Computed values

* gaseous V(vinyl)4, name: tetravinylvanadium: G0W0@ωB97X-D3(BJ)//ωB97X-D3(BJ) (remark: not checked against measurements) binding energy of occupied level 1 (counted from the highest, with levels of like energy grouped) 8.0 eV, binding energy of occupied level 2 (counted from the highest, with levels of like energy grouped) 9.6 eV, binding energy of occupied level 3 (counted from the highest, with levels of like energy grouped) 9.6 eV, binding energy of occupied level 4 (counted from the highest, with levels of like energy grouped) 10.0 eV, binding energy of occupied level 5 (counted from the highest, with levels of like energy grouped) 10.2 eV, binding energy of occupied level 6 (counted from the highest, with levels of like energy grouped) 10.2 eV
* Si2Zr [Cmcm, #63], Ta in an interstitial position (Ta(i)): PBEsol on r2SCAN geometries (remark: not checked against measurements) solution energy (against bulk Ta) 2.96 eV
* hydroxyl-covered m-HfO2(-111) with terminal OH at 2.3/nm², bridging OH at 2.3/nm² and H2O at 2.3/nm², Zr atom (in C8H26N4Zr; bonded to 4 N, and to O of the surface) of reacted Zr(NMe2)4 (turned into C8H26N4Zr (with H2 from the slab, on O)), coverage 0.76 × 10¹⁴ cm⁻²: PBEsol ΔSCF on r2SCAN+rVV10 geometries (remark: its lab check passed, but had no case like this; its calibration, in a metal, may not carry over; other products may be lower; less sure for a transition metal in a compound) core-level Zr 3d5/2 binding energy (from the vacuum level of the adsorbate-free surface, calibrated to one measured line) 186.05 eV
* amorphous SiO2 with 4.1 OH/nm², band of the O-H stretch of hydrogen-bonded OH bonded to Si (2 modes per cell) at the reacting site before the step O-H* + O-MoOCl3* → (O)2MoOCl2* + HCl (earlier: MoOCl4 binds at O-H and loses Cl as HCl), lateral cell size 1.5 nm²: r2SCAN+rVV10 (remark: such values missed their lab check in r2SCAN+rVV10; one small patch, and a learned potential made the glass; rough for a hydrogen-bonded group) anharmonic wavenumber (Morse estimate) 3384 cm-1
* wurtzite GaN, W in an interstitial position (W(i)), charge +1, spin 1/2, about Cs symmetry, nucleus: W with 3 N at 1.81 to 2.16 Å and 4 Ga at 2.34 to 2.71 Å, part of the defect and with the most spin: hybrid DFT (HSE06) (remark: transition-metal guests' couplings missed their lab check; the orbital term is left out, and may be large; the isotropic part lacks core polarization; in a test radical the isotropic part was over 25% off the all-electron value) axial ¹⁸³W hyperfine coupling b (A∥ = a + 2b) 11.0 MHz
* Al-terminated Ni2Al3(10-11) with adsorbed AlH2(acac), acac: acetylacetonate: rev-vdW-DF2 (remark: a bond is so stretched that an adsorbate may be little more than its pieces) zero-point energy change on adsorption -0.02 eV, net Bader charge on the adsorbate -2.18 e, work function change on adsorption (one adsorbate per 1.21 nm²) -0.01 eV, highest harmonic wavenumber of the adsorbate 3056 cm-1
* the gas-phase dissociation YH(NMe2)2⁻ → YH(NMe2) + NMe2⁻: ωB97M-V//ωB97X-D3(BJ) (remark: not checked against measurements) dissociation energy at 0 K 3.60 eV
* bare Cu(111), reaction NMe2* + H* → HNMe2 (ligand's removal by adsorbed hydrogen; following HNMe2 → NMe2* + H*), 0.88 nm² cell: transition-state theory on RPBE//r2SCAN+rVV10 (remark: not checked against measurements) log10 of the rate constant of crossing the barrier in s⁻¹ (from the start of the path, 100 °C) 4.2, log10 of the rate constant of crossing the barrier in s⁻¹ (from the start of the path, 200 °C) 6.3, log10 of the rate constant of crossing the barrier in s⁻¹ (from the start of the path, 300 °C) 7.7, log10 of the rate constant of crossing the barrier in s⁻¹ (from the start of the path, 400 °C) 8.7
* CH3CH(CH3)OH(ads) on CH2CHCH2-precovered Ru(0001) with a CH2CHCH2 areal density of 2.9 × 10^14 cm⁻², simulation cell of 1.02 nm² in the surface plane: r2SCAN+rVV10//rev-vdW-DF2 (remark: the same calculation in rev-vdW-DF2 missed its lab check on clean surfaces) adsorption energy (negative if bound) -0.83 eV
* amorphous carbon-doped silicon oxide (SiCOH) with a methyl/Si molar ratio of unity (represented by Si22C22O33H66), reaction Si-CH3 + H2S → Si-SH + CH4 of one molecule with one Si-CH3 bond, attack on Si bonded to 2 O and 2 C, cleaving one 1.85 Å bond to C that carries 3 H and 1 Si, at 111°, 111° and 113° to that bond, site chosen for low TS energy: r2SCAN+rVV10 (remark: not checked against measurements; the glass is a bond-switching model) energy of the molecule beside the bond before it reacts (relative to the free gas and the empty glass) -0.36 eV
* dissociation of adsorbed TaI5 into TaI4* and I* on Al-terminated Al3Ta(110) bearing 5.0 C2H5 per nm², simulation cell of 1.4 nm² in the surface plane: optB88-vdW//rev-vdW-DF2 (remark: the same calculation in rev-vdW-DF2 missed its lab check on clean surfaces' barriers; the layer rearranges into a higher form than its reference, and a lower one may exist) activation barrier from the adsorbed reactant 0.40 eV
* β-Si3N4(0001) (NH2: 6.0 nm⁻², NH: 6.0 nm⁻²), etch step (*N)2(*NH)Si(SH) + HF(g) + H2O(g) → (*N)2SiF(SH) + *NH2 + H2O(g) (HF breaking the Si-N back bond (to *NH), with H2O as the proton's relay), periodic slab with a lateral area of 1.50 nm²: HSE06-D3(BJ)//r2SCAN+rVV10 (remark: not checked against measurements; other bonds change too) reaction energy (from the separated reactants to the separated products, at the best site found) 1.34 eV
* oxidation of the Si-Si bond in the silicon cluster model SiH2(SiH3)-SiH3 by H2O2 in aqueous solution, alternative path (not the lowest found) via multi-step oxidation, 4 extra explicit waters, 1 M etchant: ωB97M-V/SMD//B3LYP-D4 (remark: this method missed its lab check; a structure keeps a stray imaginary mode) Gibbs energy barrier at 25 °C (largest rise from the reactants or any minimum reached first) 128.9 kJ/mol
* 2H-Se2W [P6_3/mmc, #194], Ta-Cl pair (Ta(W)–Cl(Se)), 2H polytype, at the measured lattice, charge 0, atom: Cl with 2 W at 2.47 Å and 1 Ta at 2.50 Å, part of the defect: PBEsol ΔSCF on r2SCAN geometries (remark: such values missed their lab check, which had only other elements) core-level Cl 2p binding-energy shift (relative to Cl on Se's site at charge +1) -0.50 eV
* monoclinic ZrO2 [P21/c], Cl on O's site next to Ta on Zr's site, charge +1, spin 1/2, on the O site with 3 Zr at a mean 2.09 Å, about C1 symmetry, nucleus: O with 1 Ta at 2.09 Å and 3 Zr at 2.17 to 2.26 Å, 2.09 Å from the atom with the most spin: PBEsol on HSE06 geometries isotropic ¹⁷O hyperfine coupling a -0.45 MHz, axial ¹⁷O hyperfine coupling b (A∥ = a + 2b) -3.30 MHz, quadrupole coupling eQVzz/h of ¹⁷O 1.14 MHz, net spin on the atom (in its Voronoi cell) 0.031 electrons
* MoSi2 [I4/mmm, #139], freestanding 2.27-nm-thick (110)-oriented thin film, 10-atomic-layer-thick film: PBEsol + non-self-consistent spin-orbit coupling on rescaled r2SCAN geometries density of states at the Fermi level 0.283 states/(eV atom)